First-principles data

A neutral Ir(i) center in Sr2ScIr4Ge3 (P-4m2, tetragonal) (30-atom simulation cell) was studied in DFT-r2SCAN, where its density of states within about 0.4 eV of the Fermi level equals 0.399 states/eV per atom. Within PET-MAD-S 1.6 (machine-learned potential), ScIn2N3 (P3m1, trigonal) is found to have a volume of 15.3 Å³/atom. ScNbRuRh (F-43m, cubic) was studied in DFT-PBEsol, where its elastic constant C44 equals 69.29 GPa, its Poisson's ratio (Hill average) equals 0.400, its longitudinal speed of sound in a polycrystal equals 5.356 km/s, its transverse speed of sound in a polycrystal equals 2.188 km/s and its elastic Debye temperature equals 294.3 K. Within DFT-HSE06, the (010) surface of CdSiPAs (Cc) (12.2 Å film) is found to have a calculated band gap of 1.59 eV.